Computed values

1. β-NaFeO2-type magnesium silicon nitride, substitutional manganese impurity at the silicon site (Mn(Si)), site fraction 1/8: PBEsol substitution energy 3.99 eV
2. ordered TaW0.5Mo0.5S4 in P3m1, no. 156, substitutional yttrium impurity at the tantalum site (Y(Ta)) (site 1 of 2), site fraction 1/6: r2SCAN+rVV10 substitution energy 0.48 eV
3. Ag2CdSiSe3Te in Cm, Ga substituting for Cd, 1 in 4: LDA (remark: doubtful: it includes the strain energy of another functional's geometry) substitution energy 0.54 eV
4. copper selenophosphate in Pmn21, no. 31, substitutional cadmium impurity at the copper site (Cd(Cu)) (site 1 of 2), site fraction 1/12: HSE06 (remark: doubtful: it includes the strain energy of another functional's geometry) substitution energy 0.64 eV
5. LiLa2FeO6 in R-3, Ru substituting for Fe, 1 in 4: vdW-DF-cx (remark: not the ground state; doubtful: it includes the strain energy of another functional's geometry) substitution energy 1.31 eV
6. C11b PdTi2, substitutional niobium impurity at the titanium site (Nb(Ti)), site fraction 1/18: PET-MAD-S 1.6 (machine-learned potential) substitution energy 0.43 eV
7. Ba2CuO7Si2 in P-421m, no. 113, substitutional chlorine impurity at the oxygen site (Cl(O)) (site 1 of 3), site fraction 1/28: r2SCAN+D3(BJ) (remark: doubtful: it includes the strain energy of another functional's geometry) substitution energy 4.05 eV
8. Pd2Ta in Immm, no. 71, substitutional manganese impurity at the palladium site (Mn(Pd)), site fraction 1/18: PBEsol substitution energy 1.36 eV